1. monoclinic PtSnSe$_{3}$ (space group #12): DFT-HSE06 theoretical min. direct gap 1.602 eV